DFT results

* Ca3Zn [Pnma, orthorhombic], (010) facet, 14.9 Å thick layer: DFT-r2SCAN average nearest-neighbor distance 3.066 Å, slab thickness between the outermost nuclei 13.63 Å, minimum atomic pair distance r_min 3.030 Å
* Mg2Sc2Pd [I4/mmm, tetragonal], (110) facet, 4.6 Å thick layer: DFT-r2SCAN average nearest-neighbor distance 2.765 Å, slab thickness between the outermost nuclei 2.267 Å, minimum atomic pair distance r_min 2.631 Å
* orthorhombic BeSiN2 [Pna21, orthorhombic], (100) facet, 5.0 Å thick layer: DFT-HSE06 average nearest-neighbor distance 1.618 Å, slab thickness between the outermost nuclei 3.208 Å, minimum atomic pair distance r_min 1.568 Å
* RuNi3Cu2 [P3m1, trigonal], (11-20) facet, 5.1 Å thick layer: DFT-PBEsol average nearest-neighbor distance 2.392 Å, slab thickness between the outermost nuclei 3.682 Å, minimum atomic pair distance r_min 2.350 Å
* CoPt2Cu4 [Immm, orthorhombic], (010) facet, 5.4 Å thick layer: DFT-r2SCAN average nearest-neighbor distance 2.506 Å, slab thickness between the outermost nuclei 3.765 Å, minimum atomic pair distance r_min 2.485 Å
* Hf3Ti2In3 [P63/mcm, hexagonal], (10-10) facet, 14.2 Å thick layer: DFT-r2SCAN average nearest-neighbor distance 2.867 Å, slab thickness between the outermost nuclei 13.15 Å, minimum atomic pair distance r_min 2.795 Å
* YNiSn [P-62m, hexagonal], (10-10) facet, 6.2 Å thick layer: DFT-r2SCAN average nearest-neighbor distance 2.696 Å, slab thickness between the outermost nuclei 4.889 Å, minimum atomic pair distance r_min 2.590 Å
* Nb2CSi [P63/mmc, hexagonal], (11-20) facet, 8.0 Å thick layer: DFT-r2SCAN average nearest-neighbor distance 2.243 Å, slab thickness between the outermost nuclei 6.379 Å, minimum atomic pair distance r_min 2.080 Å